{"compound": "oxygen vacancy near the a-Al₂O₃/a-InGaZnO₄ interface", "system": "1.4 Å into the amorphous Al2O3 from interface 2", "method": "HSE06 hybrid DFT", "remark": "one site in one model; one charge is only metastable; a nearby site is lower; a lower state of another sort isn't counted; a lower structure may be missing; this method missed its lab check", "ε(+2/+1) − E_VBM, a-InGaZnO₄ [eV]": 4.52, "ε(+2/0) − E_VBM, a-InGaZnO₄ [eV]": 3.57}
{"compound": "interstitial H near the interface of amorphous SiO2 on amorphous InGaZnO4 (model 2)", "system": "5.0 Å into the amorphous SiO2 from interface 2, bonded to 1 O at charge +1, bonded to 1 Si at charge -1", "method": "HISS", "remark": "one site in one model; one charge is only metastable; the same calculation in HSE06 missed its lab check", "ε(+1/0) − E_VBM, a-InGaZnO₄ [eV]": 5.73, "ε(+1/-1) − E_VBM, a-InGaZnO₄ [eV]": 4.08}